DFT results

When La2Zn2In (Cmmm) is calculated with DFT (r2SCAN), the density of states at the Fermi level is 0.89 per eV per atom.
When NbNiP (Pnma, no. 62) is calculated with DFT (r2SCAN), the density of states at the Fermi level is 0.17 per eV per atom.
When MgHf2Mo (P4/mmm) is calculated with DFT (r2SCAN), the density of states at the Fermi level is 0.72 per eV per atom.
We ran DFT (r2SCAN) on Ni3Rh3Sc2 (Pmmm, no. 47) and found that its density of states at the Fermi level is 0.78 per eV per atom.
We ran DFT (r2SCAN) on ZrWSi (Pnma) and found that its density of states at the Fermi level is 0.36 per eV per atom.
When B4Ru4Th (I4_1/acd, no. 142) is calculated with DFT (r2SCAN), the density of states at the Fermi level is 0.13 per eV per atom.
We ran DFT (r2SCAN) on AlCrMnW (F-43m, no. 216) and found that its density of states at the Fermi level is 0.74 per eV per atom.
We ran DFT (r2SCAN) on GaSn2Ta5 (I4/mcm, no. 140) and found that its density of states at the Fermi level is 0.56 per eV per atom.